W-site Si in amorphous Ru46W28N26 (mean of the per-site values) was studied in PBEsol on r2SCAN geometries (remark: not checked against measurements; a learned potential made the glass; other atoms move most in some hops; some hops end in hardly any well; only 2 sites gave a value; sites were chosen for an easy hop of the host's atom), where its migration barrier into a neighboring W vacancy equals 0.56 eV.
the TS for the gas-phase reaction of WF6 with Si(OH)(OSiH3)3 to give W(OH)F5 and SiF(OSiH3)3 (singlet path; second reactant: a molecular model of a lone silanol; surface modeled: silica) was studied in ωB97X-D3(BJ), where its breaking W–F bond length equals 2.14 Å, its W–F Mayer BO (bond being broken) equals 0.43, its breaking Si–O bond length equals 1.87 Å, its Si–O Mayer BO (bond being broken) equals 0.66, its forming W–O bond length equals 2.02 Å and its Mayer bond order of the developing tungsten–oxygen bond equals 0.73.
Within PBEsol ΔSCF on r2SCAN+rVV10 geometries, an O atom (in CoHO2; bonded to O and Co; accepting an H bond from O) of the adsorbed product of the step O-Co(C5H5)* + H2O2 → O-Co(OOH)* + CpH (earlier: CoCp2 binds at O-H and loses Cp as CpH) on silanol-terminated SiO2 (α-cristobalite, (101) face) with 4.9 single ≡Si–OH sites per nm² (surface coverage 0.61 nm⁻²) (remark: not checked against measurements; the product may have lower forms) is found to have a BE(O 1s) − BE(O 1s of O bonded to H and O in gaseous H2O2) of -3.04 eV.
Within r2SCAN+rVV10, a cluster of 2 Pd atoms on adsorbate-free Si(100) in the p(2×2) buckled-dimer reconstruction (remark: this method missed its lab check; reactions weren't searched for, so a lower one may exist) is found to have an energy of the surface-bond-breaking configuration relative to the lowest-energy intact configuration of 0.06 eV.
An O atom (bonded to 2 Ga and 1 Zn; 3.37 Å from the defect) at an O vacancy with one H 2.2 Å away (charge -1; as H on metal; the missing O was bonded to 2 Ga and 1 Zn; the metals nearest to the vacant site are Ga at 1.6 Å, Zn at 1.7 Å, Ga at 2.7 Å, Zn at 3.1 Å and Zn at 3.2 Å) in amorphous In-Ga-Zn-O (In:Ga:Zn = 1:1:2) was studied in r2SCAN (remark: not checked against measurements; a learned potential made the glass; metals trap two of the electrons, and in HSE06 such forms are almost never as stable as charge +1; includes a lasting rearrangement of the glass; without the cell's charged background, about 0.2 eV higher per unit of positive charge; with the core hole its sign may differ), where its initial-state O 1s core-level binding energy shift relative to the O average in the defect-free film equals 0.01 eV and its O 1s binding energy shift in the initial-state approximation, relative to the same atom without the defect equals -0.55 eV.
Within rev-vdW-DF2, the surface reaction NbCl5* → NbCl4* + Cl* on silicon-terminated NbSi2(10-12) precovered with 3.3 N(CH3)2/nm² (1.53 nm² of surface per periodic cell) (remark: this method missed its lab check on clean surfaces' barriers; the saddle has no imaginary mode on a rigid slab; the surface itself rearranges; the layer rearranges into a higher form than its reference, and a lower one may exist; the search may have missed a lower arrangement of the layer) is found to have an E_a,app (from the gas-phase reactant) of -1.37 eV and a ΔΔE_TS (covered − clean, each vs. gas phase) of 0.85 eV.
the gas-phase protolysis HfCl4 + CH3CH2OH → Hf(CH3CH2O)Cl3 + HCl was studied in ωB97X-D3(BJ), where its ΔS‡ (298 K, 1 bar, singlet path, vs. separated reactants) equals -154.4 J/(mol K) and its zero-point energy of the singlet transition state relative to the separated reactants equals -9.0 kJ mol⁻¹.
Within harmonic transition-state theory on RPBE//rev-vdW-DF2, the reaction Si2Cl6* → 2 SiCl3* on Si-terminated C54-TiSi2(111) precovered with 5.1 I per nm² (1.36 nm² of surface per periodic cell) (remark: the surface itself rearranges; the barrier may be too low, as DFT didn't follow the whole path; may be too fast, as any rise to the separated fragments isn't counted) is found to have a decadic logarithm of the reactive sticking coefficient at 300 °C in the absence of blocking by the layer of -38.3.